Simulation summary

The (110) surface of RbBaHgBi in F-43m (8.9 Å film) was studied in HSE, where its surface formation energy equals 0.30 J m⁻². The (1 1 0) facet of LaYAgZn in P4mm, no. 99 (10.2 Å film) was studied in r²SCAN, where its surface formation energy equals 0.97 J m⁻². Within MS-PBEl, the (1 0 0) facet of Sn₅SSe₄ in C2/m, no. 12 (12.1 Å film) (remark: doubtful: it includes the strain energy of another functional's geometry) is found to have a surface formation energy of 0.10 J m⁻². The (1 1 0) facet of Mg₄Au₃Ga in P4/mmm, no. 123 (11.6 Å film) was studied in GGA-PBEsol, where its surface formation energy equals 0.89 J m⁻². The (0 0 1) facet of CsYbI₃ in Pnma, no. 62 (8.3 Å film) was studied in BEEF-vdW (remark: doubtful: it includes the strain energy of another functional's geometry), where its surface formation energy equals 0.22 J m⁻². Within GGA-PBEsol, the (0 0 1) facet of Ti₃W in Cmcm, no. 63 (8.8 Å film) is found to have a surface formation energy of 2.17 J m⁻². The (101̄0) facet of MgYAl in P6̄2m, no. 189 (19.0 Å film) was studied in HSE (remark: doubtful: it includes the strain energy of another functional's geometry), where its surface formation energy equals 1.45 J m⁻². Within r2SCAN+SOC, the (1 0 0) facet of HfTaNb in I4mm, no. 107 (5.0 Å film) (remark: doubtful: it includes the strain energy of another functional's geometry) is found to have a surface formation energy of 2.14 J m⁻². Within HSE, the (0 1 0) facet of Rb₂ZrCl₄Br₂ in C2/m, no. 12 (10.9 Å film) is found to have a surface formation energy of 0.07 J m⁻². Within GGA-PBEsol, the (110) surface of Mg5HfAg4 in P4/mmm (8.9 Å film) is found to have a surface formation energy of 1.10 J m⁻². The (112̄0) facet of Mg₂Cd₃S₄Se in R3m, no. 160 (8.2 Å film) was studied in GGA-PBEsol, where its surface formation energy equals 0.47 J m⁻². The (1 0 0) facet of InGa₄P₄Sb in Imm2, no. 44 (6.0 Å film) was studied in PET-OMat-S+D3(BJ) (machine-learned potential), where its surface formation energy equals 0.84 J m⁻².